Calculated properties

symmetric Σ25 (430) [001] tilt grain boundary of FCC Ag; RPBE (remark: not checked against measurements; may depend on the cell's size); work of separation of the interface: 1.05 J m-2
GaN (wurtzite), Sc content 12.5% of cation sites, zero stress, single Ga42Sc6N48 SQS, monodomain state; PBEsol (remark: not checked against measurements); elastic tensor component C11: 310 GPa; elastic tensor component C12: 131 GPa; elastic tensor component C13: 107 GPa; elastic tensor component C33: 314 GPa; elastic tensor component C44: 82 GPa
CuAl2 (I4/mcm), N migration by the interstitial mechanism, at the highest saddle for diffusion in three dimensions, N next to 2 Al and 2 Cu; r2SCAN (remark: rough, from a coarse k-mesh); V_rel: 8.8 Å³
HBr-mediated In–Sb bond scission in the InSb model cluster In(OH)2(H2O)-SbH2 in water, 3 more waters included explicitly, 1 mol dm⁻³ etchant with its components already associated, proceeds directly with no adduct; ωB97M-V/SMD//B3LYP-D4 (remark: this method missed its lab check; includes the metal's uptake of water; the metal may hold too few waters); Gibbs free energy of the reactant complex relative to the separated reactants at 25 °C: -53.5 kJ mol⁻¹; Gibbs energy at 25 °C of the hydrogen-transfer transition state TS1 with respect to the infinitely separated reactants: 72.0 kJ mol⁻¹; Gibbs energy of the reaction intermediate referenced to the infinitely separated reactants (bond still intact, nothing newly coordinated to the metal except water, 25 °C): 31.5 kJ mol⁻¹; Gibbs energy of the second transition state relative to the separated reactants (In-Br forms and In-Sb breaks, 25 °C): 50.1 kJ/mol; Gibbs free energy of the product complex relative to the separated reactants at 25 °C: 1.3 kJ mol⁻¹
porous OSG (SiCOH) network of composition Si27C18O45H54 with three Si atoms for every two methyl groups, one Cl2 molecule, at the bottleneck of one simulation cell, centered 2.44 Å from the nearest atom of the unperturbed glass, shortest guest–host contact Cl···H 2.81 Å; r²SCAN on r²SCAN+rVV10 geometries (remark: not checked against measurements; the glass is a bond-switching model; for the intact gas, which may also react with the glass); permeation barrier (highest point on the lowest-barrier path through the glass, relative to the free gas): 0.03 eV; diffusion barrier (highest point on the lowest-barrier path through the glass, relative to the lowest-energy site): 0.24 eV
Si:HfO2, monoclinic P21/c, with Si on 6.25% of cation sites and uncompensated V_O on 3.12% of O sites, relaxed lattice parameters and positions (zero stress), one Hf30Si2O62 SQS, no configurational averaging; r²SCAN+rVV10 (remark: not checked against measurements); B_H: 209 GPa; G_VRH: 94 GPa
4H-SiC (P63mc), interstitial H, 4H polytype, charge 0, spin 1/2, about C3v symmetry, nucleus: H with 3 Si at 1.94 Å and 3 C at 2.09 to 2.10 Å, part of the defect and with the most spin; PBEsol on HSE06 geometries (remark: this charge is never the stable one); isotropic hyperfine constant a of the ¹H nucleus: 882 MHz; ¹H dipolar hyperfine coupling T (A∥ = a_iso + 2T): -0.05 MHz; atomic spin population (Voronoi partitioning): 0.417 electrons
free-standing (101) slab of polar orthorhombic (Pca21) HfO2 with 8 cation layers, polar axis [001], H2O-covered surfaces (1 H2O/36 Å² each); PBEsol on r²SCAN+rVV10 geometries (remark: the same calculation in r2SCAN+rVV10 missed its lab check; includes the effect of the field from its faces' net charge; it may have no barrier to the lower form; only metastable); adsorption energy per H2O relative to the bare film (negative if favorable): -2.319 eV